Formula; Symmetry; Method; Remark; Enthalpy of mixing ΔH_mix from the P4/nmm end members CoPtSi and IrPtSi [meV atom⁻¹]
CoIrPt2Si2; P-4m2; HSE06; doubtful: it includes the strain energy of another functional's geometry; -10.78